Computed values

Q: What does PBEsol give for trigonal Co3Cu2 (P-3m1) (+2.4% uniaxial strain parallel to [0001])?
A: The total magnetic moment per atom is 0.92 Bohr magnetons per atom.

Q: What does PBE+D3(BJ) give for hexagonal BiTe4V (P-6m2)?
A: The total magnetic moment per atom is 0.14 Bohr magnetons per atom.

Task: estimate the PBE+U result for hexagonal BMn4O7 (P63).
Answer: total magnetic moment per atom 1.42 Bohr magnetons per atom

Q: What does LDA give for cubic Ba2FeNbO6 (BFN) (Fm-3m)?
A: The total magnetic moment per atom is 0.49 Bohr magnetons per atom.

Task: estimate the LDA result for cubic MnPd (Pm-3m) (remark: not the ground state).
Answer: total magnetic moment per atom 2.16 Bohr magnetons per atom

Task: estimate the r2SCAN result for monoclinic NbO6TiV (Cm) (+3% equibiaxial strain in (001)).
Answer: total magnetic moment per atom 0.22 Bohr magnetons per atom

Task: estimate the AM05+SOC result for L10 iron palladium.
Answer: total magnetic moment per atom 1.66 Bohr magnetons per atom
As measured, FePd (disordered fcc, Fm-3m) has a saturation moment per atom of 1.5 μB (298 K, atomically disordered).

Q: What does PBE give for rhombohedral CCrNbSi (R3m)?
A: The total magnetic moment per atom is 0.42 Bohr magnetons per atom.

Q: What does r2SCAN+rVV10 give for Li4TaCo3O8 (R-3m) (-4.5% uniaxial strain along [0001])?
A: The total magnetic moment per atom is 0.62 Bohr magnetons per atom.

Task: estimate the revPBE result for SrVBi2 (I4/mmm) (-1.5% biaxial strain in the (001) plane, other dimensions held).
Answer: total magnetic moment per atom 0.74 Bohr magnetons per atom

Task: estimate the PBE result for CoPtPdZn (Pmm2) (-1% biaxial strain in the (100) plane).
Answer: total magnetic moment per atom 0.58 Bohr magnetons per atom

Q: What does PBE give for trigonal Co2Ir (P3m1) ([1-100] axis strained by +1%, remaining dimensions unchanged)?
A: The total magnetic moment per atom is 0.00 Bohr magnetons per atom.

Q: What does PBE give for tetragonal O6PbRuSr2 (I4/m)?
A: The total magnetic moment per atom is 0.24 Bohr magnetons per atom.

Task: estimate the r2SCAN result for orthorhombic Cs2Li3MnO4 (Ibam).
Answer: total magnetic moment per atom 0.00 Bohr magnetons per atom

Task: estimate the HSE03 result for tetragonal Sr2FeNbO6 (strontium iron niobate) (P4/mmm).
Answer: total magnetic moment per atom 0.49 Bohr magnetons per atom

Q: What does optB86b-vdW give for CoFe2O4 (Fd-3m)?
A: The total magnetic moment per atom is 0.71 Bohr magnetons per atom.
In experiments on it, the saturation moment per atom is 0.529 μB (spinel, 0 K).